PBE0 predicts that Ca5P3H (space group P6_3/mcm, no. 193) has a computed largest spacing between adjacent energy levels near the Fermi level of 2.005 eV and a computed occupied-unoccupied gap of 2.005 eV.